r²SCAN shifted to the HSE06 gap predicts that KMo2SbO8 in P-1 has an onset of direct absorption at 1 per μm of 3.46 eV, a calculated onset above band gap of 0.05 eV, an onset of direct absorption at 10 per μm of 3.77 eV, a direct absorption at 589 nm of 0.00 per μm and an efficiency of an ideal solar cell 0.5 μm thick by direct absorption of 1.3 %.

r²SCAN+U shifted to the HSE06 gap predicts that Tl2AgFeF6 in R-3 has an onset of direct absorption at 1 per μm of 3.87 eV, a calculated onset above band gap of 0.27 eV, an onset of direct absorption at 10 per μm of 4.68 eV, a direct absorption at 589 nm of 0.00 per μm and an efficiency of an ideal solar cell 0.5 μm thick by direct absorption of 0.2 %.